Relaxed structures from a DFT study of Y on Al's site at the threading edge (a-type) dislocation in AlN (P63mc)

They can include metastable forms and reference structures, such as a clean host or a free molecule. Learned potentials proposed many of the starting structures, and made any amorphous part.

The defect in the dipole's cell (Al339N340Y), relaxed in r2SCAN:
680
Lattice="26.4386 0 -0.0002 1.6211 26.9622 -0.0001 0 0 9.9566" pbc="T T T"
Al 20.942 19.046 0.001
Al 23.446 19.023 0.004
Al 20.383 21.892 0.013
Al 23.94 21.866 0.008
N 8.98 9.054 1.822
N 22.19 16.233 1.841
N 18.922 0.211 1.899
N 22.186 0.184 1.898
N 15.629 0.347 1.9
N 25.476 0.267 1.898
N 2.359 0.428 1.898
N 12.308 0.545 1.901
N 5.693 0.59 1.899
N 9.001 0.651 1.901
N 20.569 2.836 1.895
N 23.806 2.849 1.895
N 0.635 2.945 1.896
N 17.327 2.907 1.897
N 3.954 3.103 1.898
N 14.04 3.062 1.899
N 7.323 3.3 1.901
N 10.684 3.278 1.902
N 19.008 5.525 1.893
N 22.188 5.491 1.891
N 25.378 5.535 1.893
N 15.806 5.636 1.898
N 2.164 5.655 1.898
N 12.531 5.839 1.906
N 5.462 5.867 1.906
N 8.984 6.24 1.932
N 20.659 8.193 1.883
N 23.724 8.194 1.883
N 17.614 8.286 1.884
N 26.777 8.29 1.883
N 3.333 8.474 1.88
N 14.626 8.461 1.881
N 11.751 8.731 1.859
N 6.204 8.758 1.857
N 22.191 10.886 1.874
N 19.21 10.956 1.876
N 25.175 10.953 1.875
N 1.679 11.141 1.878
N 16.271 11.14 1.879
N 4.583 11.38 1.873
N 13.368 11.368 1.874
N 7.483 11.619 1.859
N 10.476 11.612 1.859
N 20.717 13.609 1.865
N 23.664 13.603 1.864
N 17.808 13.817 1.875
N 26.575 13.807 1.874
N 3.047 14.04 1.876
N 14.899 14.04 1.877
N 5.978 14.234 1.876
N 11.974 14.231 1.876
N 8.978 14.307 1.869
N 19.334 16.474 1.867
N 25.047 16.454 1.866
N 1.504 16.705 1.878
N 16.437 16.718 1.878
N 4.452 16.887 1.875
N 13.493 16.893 1.876
N 7.457 16.987 1.885
N 10.493 16.989 1.885
N 20.907 19.134 1.855
N 23.478 19.118 1.855
N 18.081 19.377 1.877
N 26.292 19.353 1.875
N 2.823 19.525 1.884
N 15.114 19.544 1.885
N 5.888 19.627 1.888
N 12.058 19.638 1.888
N 23.929 21.837 1.906
N 20.403 21.858 1.905
N 17.04 22.091 1.899
N 27.311 22.05 1.898
N 4.147 22.212 1.891
N 13.788 22.248 1.892
N 7.378 22.312 1.894
N 10.572 22.326 1.895
N 22.169 24.476 1.903
N 25.49 24.545 1.902
N 18.85 24.591 1.903
N 2.391 24.72 1.897
N 15.524 24.793 1.899
N 5.693 24.884 1.899
N 12.246 24.938 1.9
N 8.977 24.963 1.892
N 8.975 19.68 2.126
Al 22.188 20.662 2.373
Al 18.936 2.017 2.475
Al 22.188 1.989 2.475
Al 25.456 2.067 2.476
Al 2.323 2.222 2.477
Al 15.657 2.151 2.475
Al 5.666 2.395 2.476
Al 12.333 2.353 2.477
Al 9 2.468 2.475
Al 20.59 4.634 2.477
Al 23.791 4.646 2.477
Al 0.576 4.738 2.478
Al 17.383 4.705 2.478
Al 3.851 4.893 2.481
Al 14.134 4.857 2.48
Al 7.222 5.096 2.498
Al 10.791 5.07 2.503
Al 19.106 7.32 2.48
Al 22.191 7.285 2.479
Al 25.281 7.33 2.481
Al 1.907 7.446 2.483
Al 16.052 7.431 2.483
Al 4.901 7.633 2.485
Al 13.062 7.611 2.485
Al 7.717 7.936 2.494
Al 10.229 7.913 2.49
Al 20.681 9.982 2.479
Al 23.701 9.982 2.479
Al 17.686 10.08 2.48
Al 26.702 10.083 2.48
Al 3.212 10.272 2.479
Al 14.741 10.262 2.479
Al 6.112 10.531 2.475
Al 11.84 10.511 2.475
Al 8.978 10.753 2.474
Al 19.21 12.738 2.477
Al 22.189 12.662 2.475
Al 25.172 12.734 2.477
Al 1.661 12.937 2.476
Al 16.287 12.938 2.476
Al 4.571 13.167 2.478
Al 13.379 13.158 2.478
Al 7.495 13.37 2.48
Al 10.459 13.364 2.479
Al 20.703 15.371 2.473
Al 23.672 15.364 2.473
Al 17.815 15.61 2.475
Al 26.567 15.596 2.475
Al 3.033 15.834 2.476
Al 14.912 15.836 2.476
Al 5.976 16.011 2.477
Al 11.973 16.01 2.477
Al 8.976 16.08 2.474
Al 22.187 17.962 2.454
Al 24.955 18.235 2.468
Al 19.423 18.261 2.468
Al 1.392 18.498 2.478
Al 16.544 18.514 2.478
Al 4.379 18.672 2.474
Al 13.563 18.679 2.475
Al 18.633 21.115 2.452
Al 25.713 21.084 2.451
Al 2.565 21.297 2.469
Al 15.361 21.321 2.469
Al 5.787 21.418 2.465
Al 12.159 21.431 2.466
Al 23.841 23.638 2.464
Al 20.491 23.658 2.464
Al 27.204 23.835 2.471
Al 17.139 23.881 2.471
Al 4.08 23.999 2.473
Al 13.85 24.04 2.473
Al 7.352 24.11 2.471
Al 10.603 24.126 2.472
Al 22.17 26.295 2.471
Al 18.874 26.402 2.472
Al 25.466 26.352 2.472
Al 2.352 26.513 2.474
Al 15.554 26.595 2.473
Al 5.675 26.679 2.475
Al 12.256 26.74 2.475
Al 8.977 26.764 2.472
Al 7.422 18.756 2.55
Al 10.529 18.758 2.55
Al 8.977 21.49 2.55
N 7.687 7.841 4.345
N 10.261 7.825 4.345
N 8.977 10.724 4.331
N 20.691 15.341 4.348
N 23.683 15.334 4.347
N 22.186 17.903 4.311
N 19.419 18.225 4.347
N 24.959 18.198 4.345
N 18.934 2.036 4.386
N 22.189 2.009 4.385
N 25.458 2.091 4.385
N 15.654 2.175 4.388
N 2.325 2.251 4.386
N 5.67 2.424 4.391
N 12.326 2.379 4.392
N 8.999 2.492 4.392
N 20.592 4.645 4.38
N 17.387 4.718 4.383
N 23.791 4.66 4.38
N 0.572 4.755 4.382
N 3.846 4.915 4.387
N 14.137 4.875 4.388
N 7.234 5.126 4.394
N 10.77 5.105 4.394
N 19.11 7.318 4.372
N 22.191 7.286 4.372
N 25.276 7.329 4.372
N 1.892 7.438 4.37
N 16.066 7.42 4.371
N 4.868 7.607 4.364
N 13.093 7.585 4.365
N 20.679 9.971 4.366
N 23.703 9.973 4.366
N 17.68 10.064 4.367
N 26.707 10.069 4.367
N 14.736 10.24 4.367
N 3.217 10.252 4.367
N 6.116 10.502 4.356
N 11.836 10.483 4.357
N 22.189 12.646 4.359
N 19.197 12.717 4.361
N 25.184 12.714 4.361
N 1.675 12.915 4.365
N 16.273 12.915 4.366
N 4.583 13.145 4.364
N 13.366 13.136 4.365
N 10.451 13.345 4.355
N 7.501 13.35 4.355
N 17.803 15.585 4.362
N 26.579 15.573 4.361
N 3.043 15.815 4.367
N 14.902 15.817 4.368
N 5.981 15.997 4.362
N 11.967 15.995 4.362
N 8.976 16.064 4.357
N 1.386 18.482 4.369
N 16.551 18.496 4.37
N 4.376 18.667 4.369
N 13.567 18.672 4.369
N 7.422 18.756 4.441
N 10.528 18.757 4.441
N 22.183 20.719 4.421
N 18.644 21.121 4.395
N 25.698 21.092 4.395
N 2.554 21.308 4.387
N 15.371 21.328 4.387
N 5.778 21.432 4.374
N 12.168 21.442 4.374
N 20.489 23.685 4.391
N 23.841 23.662 4.391
N 17.138 23.904 4.388
N 27.203 23.861 4.387
N 4.08 24.025 4.385
N 7.352 24.132 4.38
N 10.604 24.145 4.38
N 13.85 24.06 4.386
N 22.169 26.316 4.39
N 18.87 26.425 4.389
N 25.468 26.377 4.388
N 2.355 26.544 4.386
N 15.548 26.622 4.389
N 5.679 26.709 4.387
N 8.978 26.788 4.387
N 12.253 26.764 4.388
N 8.977 21.501 4.451
Al 12.542 5.846 4.941
Al 5.447 5.876 4.94
Al 8.978 6.298 4.862
Al 8.979 8.995 4.943
Al 18.919 0.234 4.963
Al 22.188 0.208 4.963
Al 25.48 0.296 4.963
Al 15.624 0.373 4.962
Al 2.363 0.459 4.963
Al 5.695 0.616 4.961
Al 12.303 0.569 4.961
Al 8.999 0.673 4.96
Al 17.326 2.927 4.962
Al 20.57 2.854 4.963
Al 23.807 2.87 4.963
Al 0.636 2.97 4.962
Al 3.954 3.131 4.96
Al 14.038 3.086 4.96
Al 7.323 3.326 4.953
Al 10.681 3.306 4.953
Al 19.012 5.534 4.962
Al 22.189 5.502 4.963
Al 25.374 5.547 4.961
Al 15.816 5.645 4.958
Al 2.154 5.667 4.957
Al 20.659 8.19 4.965
Al 23.723 8.192 4.965
Al 17.617 8.278 4.966
Al 26.774 8.284 4.965
Al 14.632 8.445 4.966
Al 3.326 8.459 4.965
Al 6.208 8.721 4.957
Al 11.747 8.696 4.957
Al 19.203 10.941 4.967
Al 22.19 10.876 4.967
Al 25.181 10.939 4.967
Al 1.688 11.122 4.966
Al 16.261 11.12 4.966
Al 13.357 11.344 4.964
Al 4.594 11.357 4.964
Al 7.493 11.59 4.963
Al 10.465 11.583 4.963
Al 20.708 13.589 4.967
Al 23.671 13.583 4.967
Al 17.795 13.794 4.965
Al 26.589 13.785 4.965
Al 3.061 14.018 4.966
Al 14.885 14.018 4.966
Al 5.989 14.216 4.965
Al 11.962 14.212 4.965
Al 8.977 14.289 4.966
Al 22.189 16.203 4.962
Al 19.33 16.444 4.963
Al 25.051 16.424 4.964
Al 1.509 16.684 4.967
Al 16.432 16.695 4.967
Al 4.458 16.873 4.97
Al 13.487 16.877 4.97
Al 7.459 16.951 4.973
Al 10.491 16.952 4.973
Al 20.939 19.045 4.979
Al 23.448 19.023 4.982
Al 18.111 19.349 4.974
Al 26.259 19.326 4.974
Al 2.808 19.514 4.97
Al 15.128 19.531 4.97
Al 5.857 19.64 4.975
Al 12.089 19.649 4.975
Al 8.975 19.679 4.994
Al 20.382 21.892 4.991
Al 23.94 21.865 4.986
Al 17.043 22.108 4.969
Al 27.306 22.071 4.97
Al 4.141 22.231 4.967
Al 7.351 22.339 4.971
Al 13.794 22.262 4.967
Al 10.6 22.351 4.971
Al 22.169 24.499 4.965
Al 18.843 24.616 4.965
Al 25.495 24.572 4.965
Al 2.393 24.749 4.965
Al 15.52 24.816 4.965
Al 5.697 24.91 4.963
Al 8.978 24.982 4.965
Al 12.242 24.958 4.962
N 11.751 8.73 6.837
N 6.204 8.757 6.835
N 8.98 9.053 6.8
N 4.582 11.378 6.85
N 7.482 11.617 6.837
N 10.477 11.61 6.837
N 20.717 13.609 6.843
N 23.664 13.603 6.843
N 5.976 14.23 6.847
N 11.976 14.228 6.847
N 22.189 16.233 6.819
N 19.334 16.474 6.846
N 25.047 16.454 6.844
N 7.458 16.948 6.845
N 10.492 16.95 6.845
N 20.907 19.134 6.833
N 23.477 19.118 6.833
N 18.922 0.211 6.877
N 22.186 0.184 6.876
N 15.63 0.347 6.878
N 25.475 0.268 6.876
N 2.357 0.43 6.874
N 12.31 0.546 6.877
N 5.693 0.591 6.877
N 9.001 0.652 6.879
N 20.569 2.836 6.873
N 23.806 2.85 6.873
N 0.634 2.945 6.874
N 17.327 2.907 6.875
N 3.954 3.104 6.877
N 14.04 3.063 6.877
N 7.323 3.301 6.88
N 10.684 3.279 6.88
N 19.008 5.525 6.871
N 22.188 5.491 6.869
N 25.378 5.535 6.871
N 15.806 5.636 6.876
N 2.164 5.655 6.876
N 12.531 5.839 6.884
N 5.462 5.867 6.884
N 8.984 6.24 6.91
N 20.659 8.193 6.861
N 23.724 8.194 6.861
N 17.614 8.286 6.862
N 26.777 8.29 6.862
N 3.333 8.474 6.858
N 14.626 8.461 6.859
N 22.191 10.886 6.852
N 19.21 10.956 6.854
N 25.174 10.953 6.853
N 1.679 11.14 6.856
N 16.271 11.14 6.857
N 13.369 11.367 6.851
N 17.809 13.817 6.853
N 26.575 13.807 6.852
N 3.046 14.04 6.855
N 14.9 14.04 6.856
N 8.978 14.3 6.852
N 1.503 16.705 6.855
N 16.438 16.718 6.856
N 4.454 16.889 6.859
N 13.492 16.894 6.86
N 18.083 19.377 6.853
N 26.289 19.354 6.852
N 2.818 19.524 6.856
N 15.119 19.543 6.857
N 5.852 19.646 6.851
N 12.093 19.657 6.852
N 23.928 21.837 6.883
N 20.404 21.858 6.883
N 17.042 22.091 6.877
N 27.309 22.051 6.876
N 4.141 22.216 6.873
N 7.34 22.332 6.857
N 10.611 22.346 6.857
N 13.794 22.251 6.874
N 22.169 24.476 6.881
N 25.49 24.545 6.88
N 18.85 24.591 6.881
N 2.389 24.722 6.875
N 15.525 24.795 6.877
N 5.69 24.89 6.87
N 12.249 24.943 6.871
N 8.977 24.961 6.877
N 8.975 19.683 6.952
Al 22.188 20.662 7.349
Al 22.187 17.962 7.432
Al 24.953 18.235 7.446
Al 19.424 18.261 7.446
Al 7.382 18.731 7.41
Al 10.567 18.734 7.411
Al 18.635 21.114 7.429
Al 25.711 21.084 7.428
Al 2.562 21.296 7.445
Al 15.364 21.319 7.446
Al 8.977 21.548 7.403
Al 23.841 23.638 7.442
Al 20.491 23.658 7.442
Al 27.203 23.835 7.448
Al 17.14 23.881 7.448
Al 4.078 24.003 7.45
Al 22.17 26.296 7.45
Al 18.936 2.018 7.453
Al 22.188 1.989 7.453
Al 25.455 2.068 7.454
Al 2.321 2.223 7.454
Al 15.658 2.152 7.453
Al 5.666 2.396 7.454
Al 12.334 2.354 7.454
Al 9 2.469 7.454
Al 20.59 4.634 7.455
Al 23.791 4.646 7.455
Al 0.575 4.738 7.457
Al 17.384 4.705 7.456
Al 3.851 4.893 7.459
Al 14.135 4.858 7.458
Al 7.222 5.096 7.476
Al 10.791 5.07 7.481
Al 19.106 7.32 7.459
Al 22.191 7.285 7.458
Al 25.281 7.33 7.459
Al 1.907 7.446 7.461
Al 16.052 7.43 7.461
Al 4.9 7.632 7.463
Al 13.063 7.611 7.463
Al 7.717 7.936 7.472
Al 10.229 7.913 7.468
Al 20.681 9.982 7.457
Al 23.701 9.982 7.457
Al 17.686 10.08 7.458
Al 26.702 10.083 7.458
Al 3.212 10.271 7.456
Al 14.742 10.261 7.456
Al 6.112 10.53 7.453
Al 11.841 10.51 7.452
Al 8.978 10.752 7.451
Al 19.21 12.738 7.455
Al 22.189 12.662 7.453
Al 25.171 12.734 7.455
Al 1.66 12.937 7.455
Al 16.288 12.938 7.455
Al 4.569 13.164 7.454
Al 13.38 13.156 7.454
Al 7.492 13.367 7.456
Al 10.462 13.362 7.456
Al 20.704 15.371 7.451
Al 23.672 15.364 7.451
Al 17.816 15.61 7.453
Al 26.566 15.596 7.453
Al 3.031 15.833 7.455
Al 14.914 15.836 7.455
Al 5.973 16.001 7.46
Al 11.976 16 7.46
Al 8.976 16.071 7.461
Al 1.389 18.499 7.454
Al 16.548 18.514 7.455
Al 4.369 18.676 7.459
Al 13.574 18.683 7.46
Al 5.779 21.422 7.453
Al 12.167 21.435 7.453
Al 13.852 24.044 7.45
Al 7.341 24.119 7.455
Al 10.613 24.134 7.455
Al 18.874 26.402 7.45
Al 25.465 26.353 7.45
Al 2.351 26.515 7.452
Al 15.554 26.597 7.451
Al 5.672 26.683 7.451
Al 12.259 26.744 7.451
Al 8.977 26.766 7.452
N 25.276 7.329 9.35
N 1.891 7.438 9.348
N 16.067 7.419 9.349
N 4.868 7.606 9.342
N 13.094 7.584 9.343
N 7.687 7.84 9.323
N 10.261 7.824 9.323
N 20.679 9.971 9.344
N 23.703 9.973 9.344
N 17.681 10.063 9.345
N 26.706 10.068 9.345
N 3.215 10.248 9.345
N 14.738 10.237 9.345
N 6.115 10.499 9.334
N 11.837 10.48 9.335
N 8.977 10.72 9.309
N 22.189 12.646 9.337
N 19.198 12.716 9.339
N 25.183 12.713 9.339
N 1.671 12.913 9.344
N 16.276 12.914 9.344
N 4.576 13.133 9.341
N 13.373 13.124 9.342
N 7.5 13.344 9.333
N 10.453 13.339 9.333
N 20.693 15.34 9.326
N 23.681 15.334 9.325
N 17.808 15.584 9.34
N 26.574 15.572 9.339
N 3.03 15.809 9.344
N 14.915 15.811 9.345
N 5.953 15.952 9.345
N 11.995 15.95 9.345
N 22.186 17.902 9.289
N 19.426 18.224 9.325
N 24.953 18.197 9.323
N 1.367 18.482 9.347
N 16.57 18.496 9.348
N 7.215 18.626 9.265
N 10.734 18.628 9.266
N 8.978 21.777 9.265
N 18.935 2.037 9.364
N 22.189 2.009 9.363
N 25.457 2.092 9.363
N 15.655 2.176 9.366
N 2.321 2.257 9.364
N 5.669 2.428 9.369
N 12.33 2.384 9.37
N 9 2.497 9.37
N 20.592 4.646 9.359
N 17.387 4.718 9.361
N 23.79 4.66 9.358
N 0.571 4.757 9.36
N 3.845 4.916 9.365
N 14.139 4.877 9.366
N 7.234 5.127 9.373
N 10.771 5.106 9.372
N 19.111 7.317 9.35
N 22.191 7.286 9.35
N 8.976 16.069 9.353
N 4.319 18.662 9.353
N 13.625 18.667 9.354
N 22.183 20.719 9.4
N 18.648 21.122 9.373
N 25.694 21.093 9.373
N 2.549 21.31 9.366
N 15.376 21.33 9.366
N 5.788 21.429 9.369
N 12.159 21.44 9.369
N 20.489 23.685 9.369
N 23.841 23.663 9.369
N 17.14 23.905 9.366
N 27.201 23.862 9.365
N 4.077 24.028 9.364
N 13.853 24.064 9.364
N 7.32 24.19 9.363
N 10.634 24.201 9.363
N 22.169 26.316 9.368
N 18.871 26.426 9.367
N 25.467 26.378 9.366
N 2.353 26.546 9.365
N 15.55 26.624 9.367
N 5.668 26.727 9.365
N 8.978 26.803 9.364
N 12.264 26.781 9.365
Al 8.978 6.297 9.84
Al 18.919 0.234 9.941
Al 22.188 0.208 9.941
Al 25.478 0.297 9.941
Al 15.625 0.374 9.941
Al 2.356 0.468 9.942
Al 5.692 0.622 9.939
Al 12.309 0.577 9.94
Al 9.002 0.678 9.938
Al 17.327 2.928 9.941
Al 20.57 2.855 9.941
Al 23.807 2.871 9.941
Al 0.634 2.973 9.94
Al 3.952 3.132 9.938
Al 14.04 3.088 9.938
Al 7.323 3.328 9.932
Al 10.682 3.308 9.931
Al 19.013 5.534 9.94
Al 22.189 5.502 9.941
Al 25.373 5.548 9.94
Al 15.817 5.645 9.936
Al 2.153 5.667 9.935
Al 12.542 5.846 9.919
Al 5.447 5.876 9.918
Al 20.659 8.19 9.944
Al 23.723 8.192 9.943
Al 17.617 8.278 9.944
Al 26.773 8.284 9.944
Al 14.633 8.443 9.944
Al 3.326 8.458 9.944
Al 6.209 8.72 9.935
Al 11.747 8.695 9.935
Al 8.979 8.993 9.922
Al 19.203 10.941 9.945
Al 22.19 10.876 9.945
Al 25.181 10.939 9.945
Al 1.687 11.121 9.944
Al 16.262 11.119 9.944
Al 13.359 11.338 9.944
Al 4.592 11.35 9.944
Al 7.493 11.585 9.941
Al 10.464 11.578 9.941
Al 20.709 13.588 9.945
Al 23.67 13.583 9.945
Al 17.797 13.794 9.943
Al 26.587 13.785 9.943
Al 3.057 14.015 9.943
Al 14.889 14.014 9.943
Al 5.98 14.192 9.949
Al 11.971 14.189 9.949
Al 8.977 14.283 9.943
Al 22.189 16.202 9.94
Al 19.333 16.444 9.941
Al 25.048 16.424 9.942
Al 1.502 16.684 9.945
Al 16.439 16.695 9.945
Al 4.445 16.865 9.942
Al 7.414 16.919 9.945
Al 10.535 16.92 9.945
Al 13.501 16.87 9.942
Al 5.807 19.611 9.945
Al 12.138 19.62 9.945
Y 8.974 19.7 9.885
Al 17.046 22.11 9.948
Al 27.304 22.073 9.948
Al 4.139 22.233 9.945
Al 13.796 22.264 9.944
Al 7.35 22.407 9.938
Al 10.601 22.418 9.939
Al 22.169 24.5 9.943
Al 18.844 24.617 9.944
Al 25.494 24.573 9.943
Al 2.39 24.751 9.944
Al 15.523 24.818 9.943
Al 5.679 24.934 9.946
Al 8.978 24.998 9.935
Al 12.26 24.982 9.946
Al 18.122 19.35 9.953
Al 26.249 19.327 9.953
Al 2.779 19.516 9.955
Al 15.157 19.533 9.955
